Calculated properties

bare Si(100), with buckled dimers (p(2×2)), band of the antisymmetric C-H stretch of CH3 bonded to N (the higher in wavenumber of 2 such; 9 modes per cell) at the reacting site after the step HfCp(NMe2)3 → Hf(C5H5)(NMe2)2* + NMe2*, 1.2 nm² cell / DFT-PBEsol (remark: the product may have lower forms) / mean length of the stretching bonds 1.107 Å
bare α-quartz SiO2(0001), closed by siloxane bridges, band of the antisymmetric N-C stretch of CH3 bonded to N (mixed with the rock of CH3 bonded to N; one mode per cell) at the reacting site after the step SiMe3(NMe2) → SiMe3* + NMe2*, 1.4 nm² cell / DFT-PBEsol (remark: the product may have lower forms) / mean length of the stretching bonds 1.451 Å